Calculated properties

In experiments on undoped SbSeI (SbSI type, Pnma), the band gap is 1.61 eV. PBE+D3(BJ) predicts that an As-for-Se substitution in SbSeI (No. 62) (substituted fraction x = 1/8) has a calculated largest E$_{g}$ near the Fermi energy of 1.042 eV and a calculated HOMO-LUMO energy gap ΔE$_{HL}$ of 0.000 eV. DFT-PBEsol gives WReO6 (Pmma) an a of 5.333 Å, a unit cell dimension b of 3.773 Å and a length of lattice vector c of 10.67 Å. DFT-HSE06 gives a nanosheet of Cr$_{2}$SOBr$_{2}$ (remark: doubtful) an electron affinity χ of 4.8 eV. DFT (LDA) gives the (100) facet of NbWMo (No. 42) (8.0 Å thick) a DOS near E$_{F}$ (about ±0.2 eV) of 1.030 states/eV per atom.